DFT results

With PBEsol, we obtain for a germanium atom occupying an antimony lattice site (site 1 of 3) in a sheet of BiSb3Se2Te4 (1 in 6) (remark: doubtful) a substitution energy of 0.57 eV.
Calculations on the (11-20) face of TiNb2MoN4 in P-6m2 (7.3 Å film) with PBE yield a WF of 3.66 eV.
Calculations on a neutral vacancy on the magnesium sublattice (site 2 of 2) in ordered Mg0.75Cd0.25F2 in P2/m (24-atom cell) with r²SCAN yield a total spin magnetic moment of the cell of 1.996 μB and a maximum atom-resolved spin moment of 0.423 μB.
Calculations on a neutral interstitial oxygen atom in Mo3CrN4 in P-3m1 (32-atom cell) with PBEsol yield a greatest distance moved by any host atom of 0.453 angstrom.
Calculations on Cl substituting for Se (next to 3 Mo) in NbMoS2Se2 in P3m1 (1 in 8) with PBE+D3(BJ) yield an a of 3.276 angstrom, a lattice parameter c of 12.15 angstrom, an average distance from the dopant site to its 3 nearest neighbors of 2.474 angstrom and a change in average atomic volume of -1.531 %.
Calculations on the (001) face of CaZnF4 in I4_1/a (11.0 Å film) with PBEsol yield an ionization potential (IP) of 8.29 eV.
Calculations on Mg2SnZn3S3Se3 in P31m with PET-OMat-S+D3(BJ) (machine-learned potential) yield a cell volume per atom of 23.8 A^3/atom.
Calculations on the (010) face of Zr4CN3 in C2/m (4.9 Å film) with PBEsol yield a WF of 3.11 eV.
With HSE06@PBE, we obtain for the (11-20) face of KSr2AsI2 in P-6m2 (4.5 Å film) a calculated smallest direct gap of 1.847 eV.
Calculations on the (111) face of PtIn2 in Fm-3m (14.9 Å film) with SevenNet-0 (machine-learned potential) yield a surface energy σ of 0.52 J m-2.
With PBEsol, we obtain for the (11-20) surface of CdHgZn3S5 in R3m (3.9 Å film) a conduction band minimum below the vacuum level of 3.72 eV.
With PBEsol, we obtain for the (100) face of Fe3Ni2 in C2/m (11.3 Å film) a surface energy σ of 2.45 J m-2.
With SevenNet-l3i5 (machine-learned potential), we obtain for InAlGa2AsPSb2 in Cm a cell volume per atom of 27.1 A^3/atom.
Calculations on AgCuAu2Sn2 in Immm with PET-OMat-S (machine-learned potential) yield a G_VRH of 23.10 GPa and a polycrystalline Young's modulus (Hill) of 63.40 GPa.
With PW91, we obtain for a two-dimensional structure of Sc3SbAs2Se3Te6 (remark: doubtful: it includes the strain energy of another functional's geometry) a formation energy from the elements of -0.71 eV atom⁻¹.
With LDA, we obtain for the (110) face of stishovite (silicon(IV) oxide) (8.9 Å film) an ionization potential (IP) of 8.04 eV. As measured, SiO2 (amorphous) has an ionisation energy of 9.4 eV.